m-HfO2(-111) bearing 2.3 nm⁻² terminal and 2.3 nm⁻² bridging OH, then with F substituted for OH at 3.1 nm⁻², recoil ejection of F from the surface, PKA: F with 2 F–Hf bonds to the surface, depth from topmost atom: 0.81 Å, direction: outward normal, cell: 1.31 nm², temperature: 0 K; r²SCAN molecular dynamics (remark: not checked against measurements; it probably comes clear as an ion, and the cost of making it neutral is counted; from the kinematics of one elastic head-on hit from behind, so not a sputtering threshold); He ion energy at which the maximum energy transfer equals the threshold recoil energy 13.6 eV; Ne ion energy at which the maximum energy transfer equals the threshold recoil energy 7.80 eV; Ar ion energy at which the maximum energy transfer equals the threshold recoil energy 8.92 eV; Kr ion energy at which the maximum energy transfer equals the threshold recoil energy 12.9 eV; Xe ion energy at which the maximum energy transfer equals the threshold recoil energy 17.6 eV; threshold electron energy for knock-on ejection 63.5 keV